Calculated properties

crystal  space group  system  method  remark  result  experiment
orthorhombic HfZr₂TiO₈  Pmm2, no. 25  -  DFT-PBE  -  energy of formation -3.24 eV/atom  -
β-quartz silica  -  -  DFT-PBE  -  lattice constant a 5.131 Å; lattice constant c 5.613 Å; density 2.339 g/cm³; mean distance to the nearest neighbour 1.632 Å; shortest distance from Si to another atom 1.632 Å  a = 5.01, c = 5.47 Å (β-quartz), density 2.533 g/cm³ (β-quartz)
monoclinic ScAgI₄  P2/m, no. 10  -  PBE+D3(BJ)  doubtful  mean electron mass 1.09 m_e  -
monoclinic Hf₄AuAgAl₆  C2/m, no. 12  (001) biaxial strain, ε = +1%  MACE-MPA-0 (machine-learned potential)  -  energy relative to the unstrained cell 2.982 meV/atom; mean in-plane stress, positive in tension 2.667 GPa  -
Cd2InAsO2  I4/mmm  -  DFT-PBEsol  -  energy of formation -0.58 eV/atom  -
trigonal GeBiSb₃Se₇  P3m1, no. 156  -  HSE03  doubtful: the step to a band edge, which was taken from another method's bands, may not hold here  calculated smallest direct gap 0.402 eV  -
TiW  Cmmm  +3% uniaxial strain along [010]  EAM (force field)  without LO-TO splitting  top optical phonon 282 cm-1  -
monoclinic ordered InP₀.₂₅As₀.₇₅  Cm, no. 8  -  DFT-r2SCAN  -  hole mass (harmonic mean over directions) 0.061 m_e  -
orthorhombic ordered HfSi₀.₅Ge₀.₅  Pmmm, no. 47  cell parameters taken from Ti₂SiGe  DFT-PBE  -  mean distance to the nearest neighbour 2.637 Å; mean distance from the Hf site to its 12 nearest neighbours 2.812 Å  -
rhombohedral In (indium)  R-3m, no. 166  -  r2SCAN+SOC  -  calculated band gap 0.00 eV  In (phase not stated): band gap 0 eV (a metal, no gap)
orthorhombic ordered Hf₀.₅Ti₀.₅Si  Cmmm, no. 65  -  DFT-PBE  -  volume 16.2 Å³/atom  -
MoSe₂ (molybdenum diselenide)  -  two-dimensional (2D) nanosheet, cell parameters taken from MoS₂  HSE06@PBE  -  ionization energy 5.27 eV  -